Crystal & Space group & Theory & Calculated energy gap [eV] \\
\hline
Ba$_2$Au$_2$Sn & C2/c, no. 15 & r²SCAN & 0.00 \\
Ag$_8$Se$_6$S & Pm$\bar{3}$, no. 200 & HSE & 0.80 \\